crystal, space group, system, functional, remark, result
monoclinic InVO₄, #12, "Ag(In) (site 2 of 2), site fraction 1/4", DFT-HSE06, -, calculated widest DOS gap near the Fermi level EF 2.781 eV; calculated energy separation between the highest filled and lowest empty states 1.746 eV; net spin magnetisation per cell 2 μ_B; largest local spin magnetic moment μ_spin 0.863 μ_B
hexagonal CrPd₃Cu₃, #176, "(0001) face, 8.8-Å-thick slab", DFT-r2SCAN, not the ground state, work function φ 4.84 eV
WNiSi, -, "(001)-oriented slab, about 10 Å thick, orientation given in the ordered crystal's axes, with titanium in place of the outermost tungsten", HSEsol, -, work function φ 4.18 eV
orthorhombic Mg₂Rh₃In, #65, "Mg(Rh)⁰ (next to 2 In and 6 Mg), supercell size: 54 atoms", DFT-r2SCAN, -, average outward relaxation of the first-neighbor shell around the defect 0.129 Å; maximum change in position of a host atom 0.150 Å
V8Cr, I4/mmm, "(101) surface, 11.1 Å film", DFT (LDA), -, DOS within ~0.2 eV of EF 1.430 states/eV per atom
tetragonal Ge₃N₄, #141, "Bi(Ge) (4-fold site), site fraction 1/12", DFT (LDA), doubtful, calculated widest DOS gap near the Fermi level EF 0.502 eV
orthorhombic Ba₃Ag₃Al₂CdGe₆, #22, -, DFT-PBEsol, doubtful: it relaxed to a cell whose proportions differ from the given one's by over 8%, "DOS within ~0.4 eV of EF 0.281 states/eV per atom; energy of mixing ΔE_mix (reference states: BaAgAlGe₂ and BaAgCdGe₂, both in space group I4̄m2) -9.018 meV atom⁻¹"
HfZrAsP, P-6m2, "(11-20) surface, 9.2 Å film", MS1, -, DOS within ~0.2 eV of EF 0.425 states/eV per atom
tetragonal LaIrSiN, #129, -, r²SCAN+D3(BJ)-ATM+SOC, -, DOS within ~0.4 eV of EF 0.314 states/eV per atom
orthorhombic WMo₃S₄Te₄, #25, "v(Te)⁰ (next to 2 Mo and 1 W), supercell size: 24 atoms", r²SCAN+rVV10, -, average outward relaxation of the first-neighbor shell around the defect -0.075 Å; maximum change in position of a host atom 0.088 Å
Ru9Zn7Sb8, Fm-3m, "In substituting for Zn (8-fold site), 1 in 7", DFT-r2SCAN, -, DOS within ~0.4 eV of EF 0.464 states/eV per atom
tetragonal ZrNi₂Cu, #139, -, DFT (LDA), doubtful: it includes the strain energy of another functional's geometry, formation energy -0.34 eV atom⁻¹
Mg4AgIn5, -, "(110) film, about 9 Å thick", HISS, doubtful, DOS within ~0.2 eV of EF 0.421 states/eV per atom
rhombohedral Cu₂SnCl₆, #148, "isolated sheet, number of layers: 1", vdW-DF-cx, -, electron effective mass 0.88 m_0
hexagonal La₅Sn₃O, #193, "P(O), site fraction 1/4", DFT-PBEsol, -, energy of substitution 2.82 eV
orthorhombic Sc₅As₄Se, #71, "v(Sc)⁰ (site 1 of 3), 30-site supercell, all Δμ = 0 relative to the elemental phases", DFT (LDA), doubtful: it includes the strain energy of another functional's geometry, formation enthalpy 4.16 eV